{"formula": "gaseous PFBr2", "case": "name: dibromofluorophosphine", "xc": "PBE0-D3(BJ)//ωB97X-D3(BJ)", "remark": "not checked against measurements", "adiabatic ionization potential [eV]": 9.62, "AEA [eV]": 1.56, "VDE of the anion [eV]": 3.73}
{"formula": "gaseous Zr(NH2)2", "case": "name: diamidozirconium", "xc": "r²SCAN-D4//ωB97X-D3(BJ)", "remark": "not checked against measurements; a ground state's spin is unsure", "adiabatic ionization potential [eV]": 5.92, "EA_v [eV]": 0.33, "AEA [eV]": 0.40}
{"formula": "gaseous Ni(CO)(NMe3)", "case": "name: carbonyl(trimethylamine)nickel", "xc": "ωB97M-V//ωB97X-D3(BJ)", "remark": "not checked against measurements", "adiabatic ionization potential [eV]": 5.90}
{"formula": "gaseous Rh(OH)", "case": "name: hydroxorhodium", "xc": "B2GP-PLYP-D3(BJ)//ωB97X-D3(BJ)", "remark": "not checked against measurements; a ground state's spin is unsure", "adiabatic ionization potential [eV]": 8.39, "AEA [eV]": 0.96}
{"formula": "gaseous FeOBr2", "case": "name: dibromooxoiron", "xc": "ωB97M-V//ωB97X-D3(BJ)", "remark": "not checked against measurements", "AIE (cation rearranges) [eV]": 9.37, "EA_v [eV]": 3.80, "AEA [eV]": 4.34}
{"formula": "gaseous CH2FCHF", "case": "name: 1,2-difluoroethyl radical", "xc": "PBE0-D3(BJ)//ωB97X-D3(BJ)", "adiabatic ionization potential [eV]": 8.52}
{"formula": "gaseous PtOBr2", "case": "name: dibromooxoplatinum", "xc": "B2GP-PLYP-D3(BJ)//ωB97X-D3(BJ)", "remark": "not checked against measurements; a ground state's spin is unsure", "adiabatic ionization potential [eV]": 9.30, "EA_v [eV]": 3.44, "AEA [eV]": 3.53}
{"formula": "gaseous AcOtBu", "case": "name: tert-butyl acetate", "xc": "r²SCAN-D4//ωB97X-D3(BJ)", "adiabatic ionization potential [eV]": 9.19}
{"formula": "gaseous CHCN", "xc": "ωB97M-V//ωB97X-D3(BJ)", "remark": "not checked against measurements", "adiabatic ionization potential [eV]": 10.61}
{"formula": "gaseous BClI2", "case": "name: chlorodiiodoborane", "xc": "PBE0-D3(BJ)//ωB97X-D3(BJ)", "remark": "not checked against measurements", "AIE (cation rearranges) [eV]": 9.21, "EA_v [eV]": 0.74, "AEA [eV]": 1.17, "VDE of the anion [eV]": 2.02}
{"formula": "gaseous CH3CH2CH2CH2NH", "xc": "ωB97M-V//ωB97X-D3(BJ)", "remark": "not checked against measurements", "AIE (cation rearranges) [eV]": 5.12}
{"formula": "gaseous RuBr2", "case": "name: ruthenium dibromide", "xc": "PBE0-D3(BJ)//ωB97X-D3(BJ)", "remark": "not checked against measurements; a ground state's spin is unsure", "adiabatic ionization potential [eV]": 9.25}
{"formula": "gaseous Ru(allyl)Br", "case": "name: (allyl)bromoruthenium", "xc": "ωB97M-V//ωB97X-D3(BJ)", "remark": "not checked against measurements; a ground state's spin is unsure", "adiabatic ionization potential [eV]": 7.90}
{"formula": "gaseous CF3C(OH)CC(O)CF3", "xc": "ωB97M-V//ωB97X-D3(BJ)", "remark": "not checked against measurements", "AIE (cation rearranges) [eV]": 9.38}
{"formula": "gaseous CuCl(OH)", "case": "name: chloro(hydroxo)copper", "xc": "PBE0-D3(BJ)//ωB97X-D3(BJ)", "remark": "not checked against measurements; a ground state's spin is unsure", "adiabatic ionization potential [eV]": 10.60}
{"formula": "gaseous Ir(OMe)", "case": "name: methoxoiridium", "xc": "B2GP-PLYP-D3(BJ)//ωB97X-D3(BJ)", "remark": "not checked against measurements", "adiabatic ionization potential [eV]": 8.25}
{"formula": "gaseous Ir(NH2)2", "case": "name: diamidoiridium", "xc": "B2GP-PLYP-D3(BJ)//ωB97X-D3(BJ)", "remark": "not checked against measurements; a ground state's spin is unsure", "adiabatic ionization potential [eV]": 7.98}
{"formula": "gaseous MoCl4(NCMe)2", "case": "name: bis(acetonitrile)tetrachloromolybdenum", "xc": "ωB97M-V//ωB97X-D3(BJ)", "remark": "not checked against measurements", "adiabatic ionization potential [eV]": 7.52, "EA_v [eV]": 2.32, "AEA [eV]": 2.69, "VDE of the anion [eV]": 2.89}
{"formula": "gaseous ZnCl2", "case": "name: zinc dichloride", "xc": "r²SCAN-D4//ωB97X-D3(BJ)", "remark": "not checked against measurements", "adiabatic ionization potential [eV]": 11.25, "EA_v [eV]": 0.32, "AEA [eV]": 1.20, "VDE of the anion [eV]": 2.48}
{"formula": "gaseous RhOCl", "case": "name: chlorooxorhodium", "xc": "B2GP-PLYP-D3(BJ)//ωB97X-D3(BJ)", "remark": "not checked against measurements; a ground state's spin is unsure; spin-contaminated", "adiabatic ionization potential [eV]": 10.20}
{"formula": "gaseous CoMe(CO)2", "case": "name: dicarbonyl(methyl)cobalt", "xc": "PBE0-D3(BJ)//ωB97X-D3(BJ)", "remark": "not checked against measurements; a ground state's spin is unsure", "adiabatic ionization potential [eV]": 7.66}
{"formula": "gaseous GaHEt2", "case": "name: diethylhydridogallium", "xc": "r²SCAN-D4//ωB97X-D3(BJ)", "remark": "not checked against measurements", "adiabatic ionization potential [eV]": 8.06}
{"formula": "gaseous AlH2", "case": "name: aluminium dihydride", "xc": "CCSD(T)//ωB97X-D3(BJ)", "adiabatic ionization potential [eV]": 7.10}
{"formula": "gaseous SF", "case": "name: sulfur monofluoride", "xc": "ωB97M-V//ωB97X-D3(BJ)", "adiabatic ionization potential [eV]": 10.15, "AEA [eV]": 2.24}
{"formula": "gaseous GeClI3", "case": "name: chlorotriiodogermane", "xc": "r²SCAN-D4//ωB97X-D3(BJ)", "remark": "not checked against measurements", "adiabatic ionization potential [eV]": 9.15, "AEA [eV]": 2.76}
{"formula": "gaseous MnBr(CO)5", "case": "name: bromopentacarbonylmanganese", "xc": "PBE0-D3(BJ)//ωB97X-D3(BJ)", "remark": "not checked against measurements; the double hybrid and the other functionals disagree; a ground state's spin is unsure", "adiabatic ionization potential [eV]": 8.49}
{"formula": "gaseous BH2(NEtMe)", "case": "name: (ethylmethylamino)borane", "xc": "B2GP-PLYP-D3(BJ)//ωB97X-D3(BJ)", "remark": "not checked against measurements", "adiabatic ionization potential [eV]": 9.01}
{"formula": "gaseous NiI2", "case": "name: nickel diiodide", "xc": "CCSD(T)//ωB97X-D3(BJ)", "remark": "not checked against measurements; the ion may have a lower form", "AIE (cation rearranges) [eV]": 9.44}
{"formula": "gaseous CH3OC(CF3)2", "xc": "ωB97M-V//ωB97X-D3(BJ)", "remark": "not checked against measurements", "adiabatic ionization potential [eV]": 8.10}
{"formula": "gaseous Sn(NH2)3", "case": "name: triamidotin", "xc": "B2GP-PLYP-D3(BJ)//ωB97X-D3(BJ)", "remark": "not checked against measurements; a structure keeps a stray imaginary mode", "adiabatic ionization potential [eV]": 6.58}
{"formula": "gaseous FeS", "case": "name: iron monosulfide", "xc": "ωB97M-V//ωB97X-D3(BJ)", "remark": "not checked against measurements; a ground state's spin is unsure", "adiabatic ionization potential [eV]": 8.16, "AEA [eV]": 1.78, "VDE of the anion [eV]": 1.87}
{"formula": "gaseous CCl2Br", "case": "name: bromodichloromethyl radical", "xc": "CCSD(T)//ωB97X-D3(BJ)", "adiabatic ionization potential [eV]": 7.98}